Computed values

| crystal | system | theory | remark | binding energy per atom relative to isolated adatoms (positive = bound) [eV] | energy to remove one atom from the cluster as an isolated adatom [eV] | energy per atom relative to the bulk metal [eV] | binding energy relative to separate adsorbed clusters of 3 and 2 atoms (positive if bound) [eV] |
|---|---|---|---|---|---|---|---|
| Pt cluster with 5 atoms on Cu(100) | lowest-lying isomer found, unreacted with the support | DFT (PBEsol) | the same calculation in r2SCAN+rVV10 missed its lab check; a larger cell may hold a lower, longer shape | 0.41 | 0.74 | 0.42 | 0.67 |